| Formula | Symmetry | Case | Functional | Remark | Engineering shear strain at the peak stress [%] |
|---|---|---|---|---|---|
| AlN | F-43m | in shear on (111) along [11-2], other stresses relaxed | r2SCAN | not checked against measurements | 35 |
| cubic ZrN | Fm-3m | in shear on (110) along [1-10], other stresses relaxed | r2SCAN | not checked against measurements; in r2SCAN an instability sets in before the peak | 18.8 |
| tetragonal TiAl3 | I4/mmm | D022 structure, in shear on (001) along [110], other stresses relaxed | PBEsol | not checked against measurements; in r2SCAN an instability sets in before the peak | 22.8 |
| Mo2C | Pbcn | ζ-Fe2N-type structure, axes a < c < b, in shear on (100) along [001], other stresses relaxed | PBEsol | not checked against measurements | 17.5 |
| hexagonal Be | P63/mmc | in shear on (0001) along [2-1-10], other stresses relaxed | PBEsol | not checked against measurements | 17.5 |
| ScN | Fm-3m | in shear on (111) along [11-2], other stresses relaxed | RPBE | not checked against measurements; in r2SCAN an instability sets in before the peak | 42 |
| hexagonal TaSi2 | P6222 | C40 structure, in shear on (0001) along [01-10], other stresses relaxed | PBEsol | not checked against measurements | 18.7 |
| rhombohedral Sb2Te3 | R-3m | tetradymite structure, in shear on (0001) along [1-100], other stresses relaxed | optB88-vdW | not checked against measurements | 5.2 |
| cubic LiF | Fm-3m | in shear on (111) along [11-2], other stresses relaxed | PBEsol | not checked against measurements; in r2SCAN an instability sets in before the peak | 42 |
| TaN | P-6m2 | WC-type structure, in shear on (11-20) along [0001], other stresses relaxed | r2SCAN | not checked against measurements; in r2SCAN an instability sets in before the peak | 24.5 |
| NiSi2 | Fm-3m | fluorite-type structure, in shear on (001) along [110], other stresses relaxed | PBEsol | not checked against measurements; in r2SCAN an instability sets in before the peak | 31.5 |
| Sn | I41/amd | white-tin-type structure, in shear on (110) along [001], other stresses relaxed | PBEsol | not checked against measurements; in r2SCAN an instability sets in before the peak | 11.3 |
| orthorhombic ZrO2 | Pca21 | polar orthorhombic structure, axes b < c < a, in shear on (001) along [100], other stresses relaxed | PBEsol | not checked against measurements; the functionals may not fail in the same way | 7.0 |
| WSe2 | P63/mmc | 2H polytype, in shear on (0001) along [1-100], other stresses relaxed | rev-vdW-DF2 | not checked against measurements | 5.2 |
| cubic Al3Sc | Pm-3m | L12 structure, in shear on (111) along [-1-12], other stresses relaxed | r2SCAN | not checked against measurements; in r2SCAN an instability sets in before the peak | 31.5 |